hydroxylated monoclinic HfO2(-111), with 2.3 terminal OH and 2.3 bridging OH per nm², surface Hf atom (bonded to 7 O; 1.8 Å below the adsorbate-free surface's top heavy atom) beside intact adsorbed TaF5, coverage 0.76 per nm² by PBEsol ΔSCF on r2SCAN+rVV10 geometries (remark: its lab check passed, but had no case like this; partly dissociated, with a bond stretched by over 18%; its calibration, in a metal, may not carry over; a bond of the surface opens; less sure for a transition metal in a compound) -> core-level Hf 4f7/2 binding energy (from the vacuum level of the adsorbate-free surface, calibrated to one measured line) 20.96 eV